Computed values

With PBEsol, we obtain for Zr6Ge2N in P-31m an E_form of -0.57 eV/atom. Calculations on CrIrTe in Cmcm with r2SCAN+D3(BJ) yield a maximum first-shell Cr–neighbour separation r_max of 2.763 Å.